First-principles data

1. rearranged form of amorphous Al2O3 with F, after adsorbing 7.2 HF per nm², reaction HF(g) → HF(surface, split or whole), 1.11 nm² cell: HSE06//r²SCAN+rVV10 (remark: not checked against measurements; a rebuilt layer, which a real surface needn't reach; one patch of a glass that a learned potential made) integral reaction energy at this coverage, averaged from zero coverage -1.14 eV, mean energy change of the reaction on going from 5.4 nm⁻² to this coverage -1.02 eV
2. amorphous In-Zn oxide (In:Zn = 1:3), O atom (bonded to 4 Zn at 1.94 to 1.98 Å), defect-free, quenched sample 1: r²SCAN with semicore states (remark: such values missed their lab check; a learned potential made the glass) ¹⁷O quadrupole coupling constant (C_Q) 3.00 MHz
3. amorphous InGaZnO_x (In/Ga/Zn molar ratio 1/3/2), O atom (bonded to 1 Ga and 2 Zn at 1.87 to 2.04 Å), quenched structure 7, no defects: r2SCAN meta-GGA (remark: such values missed their lab check; a learned potential made the glass) ¹⁷O quadrupole coupling constant (C_Q) 1.96 MHz, electric-field-gradient (EFG) asymmetry η 0.81
4. EtOH adsorbed on bare Si0.5Ge0.5(100), with buckled dimers (p(2×2)), molecularly adsorbed at 0.82 per nm²: ωB97M-V//r²SCAN+rVV10 (remark: the same calculation in r2SCAN+rVV10 missed its lab check; one random arrangement of the alloy) adsorption energy (negative if bound) -1.42 eV